tetragonal (P42/nmc) ZrO2 with Y on 6.25% of the cation sites, compensating vacancies on 1.56% of the O sites and uncompensated vacancies on 1.56% of the O sites, stress-free, one quasi-random Zr30Y2O62 cell / r2SCAN (remark: not checked against measurements) / ⟨ε∞⟩ 5.21
Ba,Nb-codoped polar orthorhombic HfO₂ (Pca2₁) with 3.12% Ba and 6.25% Nb on the cation sites, stress-free, one quasi-random Hf29Nb2BaO64 cell / HSE06 (remark: not checked against measurements) / ⟨ε∞⟩ 4.50
monoclinic Hf₀.₅Zr₀.₅O₂, space group P21/c, with Ge substituted on 6.25% of the cation sublattice, stress-free, one quasi-random Hf15Zr15Ge2O64 cell / LDA (remark: not checked against measurements) / ⟨ε∞⟩ 5.11
(La, Ta)-codoped t-HfO₂ (P42/nmc) with dopants on 3.12% and 3.12% of cation sites, respectively, stress-free, one quasi-random Hf30LaTaO64 cell / PBEsol (remark: not checked against measurements; the tetragonal cell is distorted, and is tetragonal only on average) / ⟨ε∞⟩ 5.18
P42/nmc ZrO₂ containing 6.25 cation% Al, 6.25 cation% Sc and compensating vacancies on 3.12% of O sites, stress-free, one quasi-random Zr28Al2Sc2O62 cell / r2SCAN+rVV10 (remark: not checked against measurements; the tetragonal cell is distorted, and is tetragonal only on average) / ⟨ε∞⟩ 4.91
cerium-doped tetragonal-phase ZrO₂ (P42/nmc), doping level 9.38% of cation sites, stress-free, one quasi-random Zr29Ce3O64 cell / r2SCAN+rVV10 (remark: not checked against measurements) / ⟨ε∞⟩ 5.30
m-phase Hf₀.₅Zr₀.₅O₂ (P21/c) containing gadolinium at 12.5% and niobium at 12.5% of all cations, stress-free, one quasi-random Hf12Zr12Gd4Nb4O64 cell / LDA (remark: not checked against measurements) / ⟨ε∞⟩ 5.33
polar Pca2₁ ZrO₂ containing Yb on 6.25% of cation sites together with compensating O-site vacancies on 1.56% of O sites, stress-free, one quasi-random Zr30Yb2O63 cell / r2SCAN+rVV10 (remark: not checked against measurements) / ⟨ε∞⟩ 4.97
tetragonal (P42/nmc) ZrO₂:Ag with Ag at a cation-site fraction of 6.25% and compensating V_O at an O-site fraction of 4.69%, stress-free, one quasi-random Zr30Ag2O61 cell / r2SCAN+rVV10 (remark: not checked against measurements) / ⟨ε∞⟩ 5.05
ZrO₂:Sb (18.8 cat%) in the monoclinic P21/c phase with compensating V_O on 4.69% of sites, stress-free, one quasi-random Zr26Sb6O61 cell / PBEsol (remark: not checked against measurements) / ⟨ε∞⟩ 5.64
N-doped monoclinic HfO₂ (P21/c) with N on 3.12% of anion sites and charge-compensating vacancies on 1.56% of O sites, stress-free, Hf32O61N2 cell / PBEsol (remark: not checked against measurements) / ⟨ε∞⟩ 5.03
P42/nmc HfO₂ containing 3.12% uncompensated V_O per O site, clamped to the polar phase's (001) plane at 0% biaxial strain, in its own lowest orientation, Hf32O62 cell / LDA (remark: not checked against measurements) / ⟨ε∞⟩ 5.61
HfO₂:In (12.5 cat%) in the monoclinic P21/c phase with compensating V_O on 3.12% of sites, stress-free, one quasi-random Hf28In4O62 cell / HSE06 (remark: not checked against measurements) / ⟨ε∞⟩ 4.18
tetragonal (P42/nmc) ZrO₂ doped with Al on 6.25% of the cation sites, with compensating vacancies on 1.56% and uncompensated vacancies on 3.12% of the O sites, stress-free, one quasi-random Zr30Al2O61 cell / r2SCAN (remark: not checked against measurements) / ⟨ε∞⟩ 5.38
P21/c ZrO₂, stress-free / HSE06 (remark: not checked against measurements) / ⟨ε∞⟩ 4.52
La,W-codoped polar orthorhombic Hf₀.₅Zr₀.₅O₂ (Pca2₁) with 12.5% La and 6.25% W on the cation sites, stress-free, one quasi-random Hf13Zr13La4W2O64 cell / PBEsol (remark: not checked against measurements) / ⟨ε∞⟩ 5.39
tetragonal (P42/nmc) Hf0.5Zr0.5O2 with Y on 6.25% of the cation sites, Ti on 3.12% of the cation sites and compensating vacancies on 1.56% of the O sites, stress-free, one quasi-random Zr15Hf14Y2TiO63 cell / PBEsol (remark: not checked against measurements) / ⟨ε∞⟩ 5.35
polar Pca2₁ ZrO₂ containing Sr on 6.25% of cation sites together with compensating O-site vacancies on 3.12% of O sites, stress-free, one quasi-random Zr30Sr2O62 cell / LDA (remark: not checked against measurements) / ⟨ε∞⟩ 5.35
tetragonal (P42/nmc) ZrO₂:Mg with Mg at a cation-site fraction of 3.12% and compensating V_O at an O-site fraction of 1.56%, clamped to the polar phase's (001) plane at -3% biaxial strain, in its own lowest orientation, one quasi-random Zr31MgO63 cell / r2SCAN (remark: not checked against measurements) / ⟨ε∞⟩ 5.00
tetragonal (P42/nmc) HfO₂:Sc with Sc at a cation-site fraction of 6.25% and compensating V_O at an O-site fraction of 1.56%, clamped to the polar phase's (001) plane at -1% biaxial strain, in its own lowest orientation, one quasi-random Hf30Sc2O63 cell / r2SCAN (remark: not checked against measurements) / ⟨ε∞⟩ 4.72
tetragonal (P42/nmc) HfO₂:Ca with Ca at a cation-site fraction of 6.25% and compensating V_O at an O-site fraction of 3.12%, clamped to the polar phase's (111) plane at 0% biaxial strain, in its own lowest orientation, one quasi-random Hf30Ca2O62 cell / LDA (remark: not checked against measurements; the tetragonal cell is distorted, and is tetragonal only on average) / ⟨ε∞⟩ 5.04
tetragonal (P42/nmc) ZrO₂:Ba with Ba at a cation-site fraction of 6.25% and compensating V_O at an O-site fraction of 3.12%, stress-free, one quasi-random Zr30Ba2O62 cell / r2SCAN (remark: not checked against measurements; the tetragonal cell is distorted, and is tetragonal only on average) / ⟨ε∞⟩ 4.97
tetragonal (P42/nmc) phase of Hf₀.₅Zr₀.₅O₂ with cation-site La on 3.12% of cation sites and anion-site F on 1.56% of anion sites, stress-free, one quasi-random Zr16Hf15LaO63F cell / PBEsol (remark: not checked against measurements) / ⟨ε∞⟩ 5.33
titanium-doped tetragonal-phase Hf₀.₅Zr₀.₅O₂ (P42/nmc), doping level 18.8% of cation sites, stress-free, one quasi-random Hf13Zr13Ti6O64 cell / r2SCAN (remark: not checked against measurements; the tetragonal cell is distorted, and is tetragonal only on average; the cell is held, and may deform if free) / ⟨ε∞⟩ 5.07